Computed values

Compound  Symmetry  Theory  Computed widest gap near the Fermi level [eV]  Computed gap between filled and empty levels [eV]
trigonal RbMgIrCl6  P312, trigonal  HSE06+SOC  3.561  3.561